Calculated properties

r2SCAN ΔSCF on r2SCAN+rVV10 geometries run on hydroxylated wurtzite ZnO(101̄0) with 3.0 on-top OH, 3.0 μ-OH and 3.0 H₂O per square nanometre, surface O atom (bonded to Zn, and to Si of the adsorbate; accepting 2 H bonds from O; 0.1 Å above the adsorbate-free surface's top heavy atom) beside the adsorbed product of the step O-H* + Si2Cl6 → O-Si(SiCl3)Cl2* + HCl (SiCl3 = trichlorosilyl), coverage 0.75 per nm² (remark: its lab check passed, but had no case like this; the product may have lower forms) finished: core-level O 1s binding energy (from the vacuum level of the adsorbate-free surface, calibrated to one measured line) = 535.70 eV, core-level O 1s binding-energy shift (relative to the substrate's own line) = 0.74 eV, initial-state part of the O 1s shift (relative to the substrate's own line) = -0.01 eV, final-state (screening) part of the O 1s shift (relative to the substrate's own line) = 0.75 eV
HSE06 on r2SCAN+rVV10 geometries run on In-Lu co-doped h-BN-like AlN (4.17% In, 4.17% Lu of cation sites), constrained to be planar, stress-free, one quasi-random Al44In2Lu2N48 cell (remark: not checked against measurements) finished: energy relative to the wurtzite phase = 231.9 meV per formula unit
DD-PBE0 on HSE06 geometries run on tetragonal strontium titanate [I4/mcm], Ir on the Ti site (Ir_Ti), charge 0, spin 1/2, about C1 symmetry, nucleus: Ir with 6 O at 1.95 to 2.01 Å, part of the defect and with the most spin (remark: transition-metal guests' couplings missed their lab check; much of the isotropic part may be the PAW potential's error; the PAW potential made test molecules' isotropic parts too large; some of the distortion may be the host's own; the orbital term is left out, and may be large; the isotropic part lacks core polarization) finished: isotropic ¹⁹³Ir hyperfine coupling a = -78.3 MHz
ωB97M-V/SMD//B3LYP-D4 run on Si–Si bond rupture on H₂O attack in aqueous medium (silicon represented by the cluster SiH(SiH₃)₂–SiH₃), no further explicit waters, etchant at 1 mol/L, direct path with no adduct (remark: this method missed its lab check; the change with temperature is unreliable) finished: Gibbs energy barrier at 80 °C (largest rise from the reactants or any minimum reached first) = 185.4 kJ/mol, log10 of the Eyring rate per bond in s⁻¹ (80 °C, in pure water) = -14.6, Gibbs energy barrier at 160 °C (largest rise from the reactants or any minimum reached first) = 192.6 kJ/mol, log10 of the Eyring rate per bond in s⁻¹ (160 °C, in pure water) = -10.3
PBEsol on rescaled r2SCAN geometries run on WSi2 [I4/mmm], free-standing 4.09 nm thick (110) film, 18 atomic layers finished: density of states at the Fermi level = 0.209 states/(eV atom)
HISS run on 4H-silicon carbide [P6₃mc], vacancy–F defect pair (V_C–F_C), on the hexagonal site of C and the quasi-cubic site of C, net spin 0 μB at charge +1 and 1 μB at charge 0, in a metastable form at charge 0 (remark: it has rearranged away from the named sites; this method missed its lab check) finished: transition level above valence band (+1/0) = 2.68 eV, transition level below conduction band (+1/0) = 1.00 eV
HSE06 ΔSCF on r2SCAN geometries run on magnesium oxide, Ti–Na defect pair (Ti_Mg–Na_Mg), charge +1, atom: O with 1 Ti at 1.93 Å, 4 Mg at 2.06 to 2.31 Å and 1 Na at 2.24 Å, 1.9 Å from the defect (remark: such values missed their lab check) finished: core-level O 1s binding-energy shift (relative to the perfect crystal) = 0.85 eV
CCSD(T)//ωB97X-D3(BJ) run on the gas-phase protolysis SiH2ClN(CH3)2 + HCl → SiHCl2N(CH3)2 + H2 finished: reaction enthalpy at 298 K = -85.7 kJ/mol
rev-vdW-DF2//r2SCAN+rVV10 run on initially bare NbN(100) with 2.6 × 10¹⁴ N cm⁻² replaced by O, removal of one surface atom as NbO(g), 0.78 nm² cell (remark: not checked against measurements; a rebuilt layer, which a real surface needn't reach; an upper bound) finished: removal energy (at the easiest site found, with any ligands taken from the surface) = 7.00 eV
r2SCAN+rVV10 run on Ge(100)-(2×1), with one OH and one H on each dimer, and every OH on the same side of the row, band of the bend of OH bonded to Ge (4 modes per cell) at the reacting site before the step O-H* + HfCl4 → O-HfCl3* + HCl, 1.3 nm² cell (remark: not checked against measurements) finished: infrared intensity (per cell, field normal to the surface) = 140 km/mol
PBEsol run on cubic boron arsenide [F4̄3m], Zr–vacancy pair moving on the B sublattice, path: the lowest for long-range travel, charge -2 (remark: a rival form or path lies close; not checked against measurements) finished: migration volume (positive if pressure raises the barrier) = -1.0 Å³, slope of the migration barrier with tensile biaxial strain in the (001) plane (minimum over orientations) = -195 meV/%, slope of the migration barrier with tensile biaxial strain in the (001) plane (maximum over orientations) = 155 meV/%, slope of the migration barrier with tensile strain under uniaxial stress along [110] (minimum over orientations) = -179 meV/%, slope of the migration barrier with tensile strain under uniaxial stress along [110] (maximum over orientations) = 135 meV/%
B3LYP-D4/C-PCM run on the second intermediate in the aqueous cleavage of the Si-O bond of Si(CF3)(OH)2-OSiH3 (a cluster model of a low-k film or a silane's monolayer) by water (helped by H3PO4), 3 further explicit waters, etchant at 1 mol/L, associative path; at this point: adduct finished: Si-O distance (bond to the leaving group) = 1.777 Å
RPBE on r2SCAN+rVV10 geometries run on PbZr₀.₅Ti₀.₅O₃(001) thin-film capacitor (polar tetragonal P4mm phase) with O-terminated IrO₂(101) electrodes at zero bias (short circuit), 11 cation planes thick, ending in (Zr,Ti)O2, ordered alloy, rutile IrO2 strained to fit the film, abrupt single-domain model (remark: the same calculation in HSE06 missed its lab check; the electrode is strained by up to 5.9%; an electrode reconstructed) finished: electron barrier (interface that the polarization points away from) = 1.69 eV, electron barrier (interface that the polarization points toward) = 0.62 eV, hole barrier (interface that the polarization points away from) = 0.79 eV, hole barrier (interface that the polarization points toward) = 1.87 eV
LAK on r2SCAN geometries run on In-Zn-O in the amorphous phase (In:Zn at. ratio 1:1), Zn atom (bonded to 4 O; 3.53 Å from the defect) at an O vacancy holding one H (charge +1; as H on metal; the missing O was bonded to 1 In and 2 Zn; nearest metals Zn at 1.8 Å, Zn at 1.9 Å, In at 2.4 Å, In at 3.4 Å and Zn at 3.5 Å) (remark: such values missed their lab check; a learned potential made the glass) finished: quadrupole coupling C_Q of ⁶⁷Zn = 11.8 MHz
RPBE//rev-vdW-DF2 run on Mo(cyclo[CCHCHCHCHCH])(C₆H₆)* dissociation on Si-terminated Mo₅Si₃(110) (forming Mo(C₆H₆)* + cyclo[CCHCHCHCHCH]*) (remark: this method puts whole depositions too far uphill) finished: reaction energy (each species adsorbed separately) = -0.71 eV
harmonic transition-state theory on rev-vdW-DF2 run on the reaction HfBr2* → HfBr* + Br* on Si-terminated HfSi(210) (axes b < c < a) (remark: this method missed its lab check on barriers) finished: log10 of the forward rate constant in s⁻¹ (200 °C) = 1.2, log10 of the forward rate constant in s⁻¹ (300 °C) = 3.2, log10 of the forward rate constant in s⁻¹ (400 °C) = 4.6, log10 of the backward rate constant in s⁻¹ (300 °C, per site at unit coverages) = 11.9